CoSnF6 (R-3), (10-10) surface, 4.5 Å film; hybrid DFT (HSE06); calculated bandgap energy 1.76 eV
AuNiPdZn (Pmmm, No. 47); hybrid DFT (HSE06) (remark: doubtful: the cell isn't fully relaxed); net magnetization 0.24 μB per atom
AlCo (11-20) surface (P3m1, No. 156), 4.0 Å film; DFT (r2SCAN); mean nearest-neighbour distance 2.400 Å; extent of the slab's atomic coordinates along the surface normal 2.933 Å; smallest interatomic separation 2.214 Å
AsBa2Pt8 (Cm, No. 8), lanthanum dopant on a barium site, 1 in 6; DFT (PBEsol); ΔE_sub -1.46 eV
Fe3Ir, (100) film, about 8 Å thick ({0001} on the underlying hexagonal axes), with Ru for the outermost Fe; DFT (r2SCAN); net magnetization 0.74 μB per atom
GaO4Ta (Pbcn, No. 60); DFT (PBEsol); bulk elastic modulus 240 GPa
Hf2Ta2Se7Te (Pm), Bi substituting for Se (site 5 of 7), 1 in 14; BEEF-vdW; ΔE_sub 2.18 eV
FePd6In (P4/mmm), Mn substituting for Fe, 1 in 4; DFT (r2SCAN); ΔE_sub -0.86 eV
Ca3Ge4Mg4 (C2/m, No. 12), zinc dopant on a germanium site (6-fold site), 1 in 12; optPBE-vdW; DOS within ~0.4 eV of EF 0.250 states/eV per atom
LiCaBi (Pnma); DFT (PBEsol); cell volume per atom 25.2 Å³ per atom
Cu2SSeTeZr (P-1, No. 2), neutral selenium on the copper site (next to 1 Cu, 2 S, 2 Se and 2 Zr), 24-atom cell; TM (remark: doubtful: the moment doesn't fit the electron count, so bands are partly filled on this k-mesh); total spin magnetic moment of the cell 0.751 Bohr magnetons; maximum site-projected spin moment 0.190 Bohr magnetons
Pt7Sn (Fm-3m), Ni substituting for Pt (next to 12 Pt), 1 in 28; HSE12; DOS within ~0.4 eV of EF 0.465 states/eV per atom; spin polarization around the Fermi energy -30.11 %; maximum site-projected spin moment 1.533 Bohr magnetons
BaS3V (1 1 0) surface (C2221, No. 20), 5.7 Å film; DFT (PBEsol); DOS within ~0.2 eV of EF 0.616 states/eV per atom; spin polarization around the Fermi energy 78.41 %; maximum site-projected spin moment 0.483 Bohr magnetons
Ag2SSnTe2 (1 0 0) surface (Cmc21, No. 36), 19.9 Å film; r2SCAN+D3(BJ); E_vac − E_VBM 5.09 eV
SrPd4In6 (I-42m); hybrid DFT (HSE06); DOS within ~0.4 eV of EF 0.390 states/eV per atom
Cu2Si2Zr (1 0 0) surface (I4/mmm, No. 139), 5.6 Å film; DFT (r2SCAN); E_surf 1.87 J m-2